Within DFT (PBEsol), InCdPSe (No. 160) is found to have a conduction-band effective mass of 0.04 mₑ.